First-principles data

## V2Mo5(100) surface (C2/m), 9.6 Å thick film
HSE results
mean density of states in a window of roughly ±0.2 eV centred on EF: 0.659 states/eV per atom

## Hf4TaSe10 (C2/m), neutral H_{i} center, 30-atom supercell
r2SCAN+D3(BJ) results
mean density of states in a window of roughly ±0.4 eV centred on EF: 0.197 states/eV per atom

## SrMg2Cu2Sn2 (R-3m)
r²SCAN results
mean density of states in a window of roughly ±0.4 eV centred on EF: 0.208 states/eV per atom

## InPd4Sb3(010) surface (Imm2), 11.2 Å thick film
LDA results
theoretical E_gap: 0.00 eV

## dicalcium silicate(001) surface (C2/c), 8.9 Å thick film
HSE results
theoretical E_gap: 5.44 eV

## Sc3ZrPd12 (P4/mmm), Ta substituting for Sc (site 2 of 2), 1 in 6
PET-OMAD-S (machine-learned potential) results
substitution energy: 1.09 eV

## ZrTiIr2Co2Zn2 (P-4m2), Na_{Zr} center, sublattice concentration 1/4
HSE results
remark: doubtful: it includes the strain energy of another functional's geometry
substitution energy: 4.74 eV

## orthorhombic GdVO3(100) surface, 8.4 Å thick film
GGA-PBEsol results
remark: not the ground state
work function: 3.31 eV

## NbFe4B2, (100) film, about 8 Å thick (on the ordered crystal's own axes)
GGA-PBEsol results
magnetic moment per atom: 0.55 Bohr magnetons per atom

## CuGe3As4 (Pmn21), (110) surface, 10.4 Å film
r2SCAN+D3(BJ)-ATM results
theoretical E_gap: 0.23 eV

## CsH2I (Pmmn), Cl_{I} center, sublattice concentration 1/8
SevenNet-0+D3(BJ) (machine-learned potential) results
remark: doubtful: it relaxed to a cell whose proportions differ from the given one's by over 8%
substitution energy: -0.53 eV

## Ra2BiSb3O12 (C2)
PET-MAD-S 1.6 (machine-learned potential) results
polycrystalline transverse sound velocity: 2.498 km s⁻¹
Debye temperature derived from elastic moduli: 323.8 K